Relaxed structures from a DFT study of interstitial F in amorphous In-Ga-Zn oxide (In:Ga:Zn = 1:1:4)

They can include metastable forms and reference structures, such as a clean host or a free molecule. Learned potentials proposed many of the starting structures, and made any amorphous part.

A periodic cell (FGa12In12O84Zn48, charge -1), relaxed in r2SCAN:
157
Lattice="12.5209 0 0 0 12.5209 0 0 0 12.5209" pbc="T T T"
O 8.706 9.001 0.146
Zn 11.897 8.097 0.162
Zn 7.734 10.626 0.174
Zn 11.171 2.087 0.255
Ga 7.51 7.622 0.253
O 3.051 3.654 0.419
O 5.275 1.068 0.643
In 9.828 5.292 0.569
O 5.847 8.363 0.584
Ga 3.668 1.924 0.768
O 8.446 3.685 0.834
In 2.1 9.479 1.011
O 0.402 2.683 1.108
In 1.067 0.545 1.296
O 0.794 5.459 1.274
O 8.172 6.399 1.474
In 6.652 4.454 1.906
O 12.457 8.641 1.909
O 11.017 11.317 1.929
O 10.465 1.718 2.039
O 1.958 11.267 2.02
O 7.458 11.258 1.972
In 9.287 12.474 2.003
Zn 6.292 0.327 2.08
Ga 12.429 4.162 2.196
O 2.885 8.001 2.216
O 2.851 1.39 2.365
Zn 1.193 6.974 2.43
In 4.906 7.943 2.415
O 10.694 4.751 2.454
Zn 8.995 2.887 2.632
Ga 11.355 9.797 2.842
O 7.86 1.235 2.908
O 5.686 6.06 2.868
O 5.081 3.457 3.137
Zn 3.261 12.022 3.206
Zn 7.59 6.863 3.298
O 0.456 0.678 3.477
O 9.685 9.324 3.484
Zn 7.852 10.065 3.458
O 8.023 4.33 3.611
O 6.617 8.551 3.58
O 5.024 0.194 3.659
Zn 11.423 1.765 3.827
Zn 1.849 2.178 3.79
O 0.36 3.406 3.836
Zn 9.833 5.2 4.137
Ga 4.971 1.988 4.176
Zn 4.502 5.156 4.196
O 0.467 6.674 4.174
O 12.41 10.119 4.343
F 4.201 7.269 4.706
Ga 0.602 11.767 4.659
Zn 8.262 0.903 4.84
O 9.861 2.114 4.818
O 8.836 6.778 4.76
O 7.668 11.376 4.942
Zn 9.97 8.326 5.008
O 4.691 9.984 5.03
Zn 0.274 8.35 5.108
O 2.426 11.726 5.072
O 3.334 2.103 5.226
Zn 7.01 3.98 5.237
O 2.72 4.939 5.207
Zn 5.742 11.541 5.155
O 6.456 2.08 5.301
In 0.489 4.92 5.311
Zn 5.767 8.488 5.381
O 10.941 4.888 5.77
O 5.429 4.903 5.929
Zn 3.05 9.95 5.972
O 12.223 0.007 6.071
Zn 2.625 6.74 6.208
O 1.817 8.516 6.245
Zn 9.911 3.288 6.336
O 11.206 8.03 6.34
Zn 3.229 0.412 6.428
Ga 2.861 3.509 6.384
Zn 8.211 6.324 6.538
O 8.239 4.386 6.664
O 5.133 0.115 6.784
O 0.99 3.173 6.75
Zn 8.209 11.166 6.835
O 8.202 0.654 6.889
O 6.645 7.575 6.851
Ga 6.485 1.353 7.03
O 0.893 5.952 7.215
O 9.987 10.516 7.22
Zn 0.425 1.401 7.341
Ga 5.436 6.135 7.284
Ga 11.571 11.406 7.426
In 11.206 6.223 7.47
O 3.904 7.017 7.607
O 3.51 10.435 7.875
O 2.203 0.745 8.041
Zn 0.788 8.373 7.965
O 0.34 10.31 8.031
O 6.75 10.598 8.047
O 3.251 3.76 8.132
O 9.237 6.748 8.111
O 9.823 2.736 8.191
Zn 10.151 8.799 8.21
Zn 9.652 0.847 8.269
O 6.367 2.529 8.354
Zn 7.956 3.593 8.433
Zn 6.875 8.671 8.535
Zn 5.041 11.49 8.473
O 11.667 0.443 8.569
Zn 1.921 11.31 8.556
In 1.216 4.418 8.743
Zn 3.728 8.634 8.688
Zn 5.057 3.804 8.933
O 6.132 5.479 8.877
O 11.624 4.876 9.039
O 11.694 7.772 9.019
O 1.998 8.44 9.517
O 8.634 9.029 9.493
O 9.023 12.172 9.592
Zn 8.303 6.146 9.656
O 5.356 8.558 9.798
Zn 7.762 10.792 9.774
In 2.907 1.69 9.92
O 4.346 0.047 10.018
In 10.509 3.502 10.063
O 1.074 2.748 10.177
O 8.541 4.273 10.211
Zn 12.385 0.425 10.409
Zn 11.896 6.38 10.411
O 1.327 11.511 10.4
Zn 5.584 6.697 10.454
Zn 0.67 9.614 10.499
O 4.347 3.067 10.558
O 1.18 5.561 10.608
Zn 2.342 7.129 10.944
O 10.465 1.666 10.98
Ga 8.915 0.678 11.08
Zn 9.72 8.657 11.061
O 7.359 1.572 11.182
O 3.952 6.124 11.233
O 7.382 6.797 11.151
Zn 5.786 0.464 11.329
O 6.509 11.047 11.268
O 11.398 9.664 11.41
Zn 3.037 11.706 11.393
Zn 5.247 9.502 11.56
Zn 7.425 3.417 11.653
Ga 4.275 4.43 11.821
O 10.62 6.884 11.829
O 11.262 4.094 11.995
O 2.563 0.965 12.105
In 1.055 4.034 12.078
O 1.227 8.312 12.05
O 12.187 0.264 12.336
O 3.611 10.163 12.261
O 5.957 4.373 12.493
Zn 11.065 11.195 12.465
O 9.225 12.025 12.461

A periodic cell (FGa12In12O84Zn48, charge -1), relaxed in HSE06:
157
Lattice="12.5209 0 0 0 12.5209 0 0 0 12.5209" pbc="T T T"
O 8.7 8.996 0.126
Ga 7.517 7.615 0.23
Zn 11.901 8.113 0.173
Zn 7.742 10.625 0.184
Zn 11.179 2.094 0.25
O 3.051 3.644 0.403
In 9.84 5.298 0.578
O 5.859 8.356 0.57
O 5.264 1.06 0.651
Ga 3.664 1.921 0.768
O 8.448 3.71 0.832
In 2.13 9.486 1.012
O 0.404 2.69 1.103
In 1.072 0.551 1.292
O 0.816 5.453 1.277
O 8.185 6.409 1.459
In 6.649 4.456 1.906
O 12.443 8.635 1.929
O 10.989 11.308 1.946
O 10.458 1.718 2.03
O 1.962 11.275 1.994
O 7.467 11.262 1.975
In 9.284 12.479 1.994
Zn 6.288 0.322 2.091
Ga 12.438 4.17 2.19
O 2.906 8.012 2.207
O 2.838 1.395 2.359
O 10.71 4.766 2.447
Zn 1.198 6.984 2.43
In 4.919 7.923 2.376
Zn 8.979 2.876 2.608
O 5.691 6.058 2.848
O 7.87 1.223 2.905
Ga 11.348 9.795 2.856
O 5.087 3.458 3.148
Zn 3.242 12.033 3.214
Zn 7.594 6.876 3.275
O 0.455 0.674 3.477
O 9.684 9.32 3.5
Zn 7.851 10.068 3.463
O 8.021 4.316 3.595
O 6.603 8.553 3.557
O 5.013 0.206 3.66
Zn 11.421 1.779 3.805
Zn 1.84 2.179 3.789
O 0.359 3.416 3.83
Zn 9.826 5.186 4.132
Ga 4.964 1.993 4.185
Zn 4.502 5.158 4.195
O 0.493 6.674 4.184
O 12.41 10.122 4.344
O 8.823 6.762 4.749
F 4.194 7.26 4.687
Ga 0.595 11.769 4.664
Zn 8.268 0.905 4.844
O 9.873 2.101 4.829
O 7.66 11.378 4.947
Zn 9.96 8.295 5.006
Zn 0.276 8.351 5.119
O 4.693 9.988 5.057
O 2.417 11.73 5.075
O 3.327 2.108 5.23
Zn 7.011 3.973 5.228
O 2.709 4.933 5.208
Zn 5.734 11.547 5.156
O 6.45 2.076 5.301
In 0.483 4.923 5.307
Zn 5.755 8.473 5.355
O 10.945 4.894 5.769
O 5.451 4.932 5.912
Zn 3.048 9.95 5.984
O 12.232 12.516 6.085
Zn 2.61 6.734 6.215
Zn 9.919 3.289 6.338
O 11.203 8.014 6.337
O 1.81 8.516 6.261
Zn 3.227 0.417 6.432
Ga 2.83 3.509 6.382
Zn 8.208 6.314 6.536
O 0.976 3.166 6.749
O 8.242 4.376 6.653
O 5.131 0.123 6.788
O 6.649 7.581 6.843
Zn 8.211 11.176 6.837
O 8.198 0.66 6.895
Ga 6.485 1.353 7.026
O 0.884 5.928 7.214
O 9.989 10.52 7.228
Ga 5.436 6.151 7.271
Zn 0.43 1.391 7.354
Ga 11.573 11.4 7.434
In 11.213 6.216 7.474
O 3.911 7.035 7.584
O 3.501 10.442 7.888
Zn 0.783 8.381 7.982
O 0.337 10.313 8.049
O 2.211 0.754 8.056
O 3.237 3.79 8.114
O 9.244 6.731 8.101
O 6.754 10.611 8.058
O 9.831 2.734 8.196
Zn 10.148 8.785 8.199
Zn 9.655 0.847 8.275
O 6.361 2.533 8.339
Zn 7.963 3.574 8.419
Zn 6.867 8.685 8.524
Zn 5.035 11.495 8.47
O 11.667 0.432 8.576
Zn 1.915 11.32 8.566
In 1.214 4.416 8.749
Zn 3.716 8.633 8.69
Zn 5.046 3.807 8.908
O 6.117 5.488 8.862
O 11.625 4.863 9.04
O 11.688 7.755 9.015
O 1.994 8.429 9.532
O 8.639 9.019 9.487
Zn 8.293 6.132 9.644
O 9.021 12.183 9.601
O 5.351 8.562 9.791
Zn 7.779 10.787 9.773
In 2.914 1.694 9.938
O 4.345 0.058 10.028
In 10.5 3.505 10.066
O 1.103 2.763 10.181
O 8.539 4.264 10.197
Zn 12.386 0.402 10.417
Zn 11.889 6.365 10.413
Zn 5.573 6.701 10.439
O 1.331 11.505 10.413
O 4.337 3.086 10.539
Zn 0.682 9.611 10.519
O 1.177 5.553 10.613
O 10.462 1.676 10.981
Zn 2.333 7.119 10.963
Ga 8.92 0.682 11.085
O 7.375 6.787 11.138
Zn 9.734 8.656 11.058
O 7.367 1.571 11.197
Zn 5.798 0.459 11.341
O 3.957 6.123 11.252
O 6.524 11.046 11.27
O 11.405 9.667 11.424
Zn 3.044 11.712 11.393
Zn 5.256 9.51 11.555
Zn 7.431 3.421 11.656
Ga 4.278 4.427 11.819
O 10.631 6.88 11.844
O 11.26 4.101 11.99
O 2.562 0.966 12.108
In 1.059 4.035 12.078
O 1.238 8.325 12.076
O 12.188 0.263 12.348
O 3.621 10.17 12.263
O 5.947 4.343 12.51
Zn 11.063 11.195 12.487
O 9.227 12.032 12.465

A periodic cell (Ga12In12O84Zn48), relaxed in r2SCAN:
156
Lattice="12.5209 0 0 0 12.5209 0 0 0 12.5209" pbc="T T T"
Ga 7.56 7.621 0.244
Zn 11.944 8.079 0.177
O 8.764 8.986 0.163
Zn 7.772 10.603 0.179
Zn 11.182 2.089 0.267
O 3.071 3.636 0.426
In 9.836 5.281 0.585
O 5.905 8.386 0.555
O 5.299 1.053 0.667
Ga 3.697 1.918 0.809
O 8.447 3.691 0.849
O 0.415 2.681 1.126
In 2.112 9.451 1.081
In 1.073 0.542 1.315
O 0.829 5.458 1.299
O 8.122 6.38 1.498
In 6.646 4.511 1.904
O 12.512 8.639 1.925
O 11.046 11.315 1.934
O 10.464 1.725 2.047
O 7.487 11.234 1.978
O 1.955 11.263 2.041
In 9.311 12.469 2.001
Zn 6.314 0.294 2.092
Ga 12.442 4.162 2.205
O 2.868 1.385 2.396
O 2.933 8.027 2.37
In 4.971 8.021 2.351
O 10.711 4.76 2.462
Zn 1.214 6.959 2.469
Zn 8.974 2.878 2.643
Ga 11.391 9.798 2.847
O 7.874 1.206 2.93
O 5.58 6.105 2.934
O 5.082 3.427 3.101
Zn 3.263 12.018 3.209
Zn 7.589 6.837 3.344
O 0.462 0.676 3.495
O 9.725 9.303 3.485
Zn 7.91 10.055 3.46
O 8.008 4.358 3.602
O 6.644 8.539 3.614
O 5.034 0.163 3.671
Zn 11.421 1.759 3.833
Zn 1.846 2.165 3.81
O 0.368 3.403 3.846
Zn 4.452 5.044 4.137
Zn 9.854 5.194 4.14
Ga 4.98 1.965 4.163
O 0.446 6.67 4.196
O 12.428 10.119 4.358
Ga 0.625 11.764 4.677
O 9.857 2.13 4.814
O 8.868 6.769 4.771
Zn 8.265 0.894 4.851
Zn 9.999 8.318 5.018
O 4.687 9.864 5.016
O 7.638 11.315 4.968
Zn 0.266 8.351 5.122
O 2.456 11.714 5.089
O 3.353 2.125 5.231
Zn 7.016 3.99 5.236
O 2.741 5.002 5.189
Zn 5.708 11.489 5.153
O 6.449 2.097 5.298
In 0.473 4.908 5.312
Zn 5.973 8.614 5.488
O 10.938 4.889 5.797
O 5.474 5.035 5.826
Zn 3.052 9.927 5.995
O 12.254 0.008 6.09
Zn 9.907 3.282 6.347
O 1.796 8.507 6.266
Zn 3.244 0.416 6.443
Ga 2.864 3.539 6.365
Zn 2.532 6.696 6.365
O 11.211 8.031 6.378
Zn 8.291 6.298 6.559
O 1.017 3.171 6.743
O 8.229 4.37 6.679
O 5.148 0.089 6.772
O 8.206 0.65 6.878
O 6.785 7.607 6.876
Zn 8.224 11.159 6.85
Ga 6.485 1.346 7.018
O 0.906 5.911 7.235
Ga 5.502 6.187 7.239
O 10.008 10.526 7.233
O 4.069 7.279 7.298
Zn 0.454 1.403 7.354
Ga 11.586 11.422 7.449
In 11.238 6.218 7.502
O 3.52 10.467 7.869
Zn 0.78 8.426 8.002
O 2.241 0.778 8.065
O 3.273 3.969 8.067
O 9.278 6.729 8.148
O 0.358 10.341 8.073
O 6.764 10.583 8.062
O 9.82 2.735 8.202
Zn 10.181 8.8 8.216
Zn 9.663 0.849 8.268
O 6.344 2.532 8.334
Zn 7.95 3.569 8.449
Zn 5.065 11.492 8.49
O 11.689 0.463 8.583
Zn 6.93 8.662 8.591
Zn 1.946 11.341 8.577
Zn 3.763 8.666 8.67
In 1.234 4.377 8.775
O 6.09 5.509 8.848
Zn 5.041 3.815 8.907
O 11.723 7.763 9.047
O 11.652 4.857 9.059
O 2.05 8.42 9.512
O 8.682 9.034 9.517
O 9.043 12.177 9.59
Zn 8.355 6.137 9.686
O 5.368 8.545 9.797
Zn 7.793 10.796 9.781
In 2.915 1.624 10.005
O 4.367 0.004 10.062
In 10.509 3.498 10.075
O 1.094 2.714 10.201
O 8.534 4.258 10.22
Zn 12.405 0.446 10.421
Zn 11.919 6.359 10.437
O 1.375 11.52 10.429
O 4.32 3.079 10.522
Zn 5.605 6.685 10.463
Zn 0.735 9.619 10.537
O 1.206 5.543 10.627
O 10.477 1.667 10.994
Zn 2.367 7.116 10.955
Ga 8.935 0.672 11.086
Zn 9.782 8.665 11.072
O 7.372 1.559 11.188
O 3.977 6.119 11.246
O 7.403 6.789 11.152
O 6.542 11.029 11.278
Zn 5.815 0.436 11.359
O 11.458 9.654 11.436
Zn 5.257 9.512 11.54
Zn 3.065 11.665 11.464
Zn 7.432 3.397 11.676
Ga 4.279 4.414 11.813
O 10.645 6.875 11.858
O 11.277 4.093 12.006
O 2.597 0.94 12.149
In 1.074 4.024 12.098
O 1.282 8.304 12.075
O 12.206 0.271 12.344
O 3.651 10.134 12.348
O 5.957 4.363 12.497
Zn 11.098 11.194 12.469
O 9.25 12.011 12.461
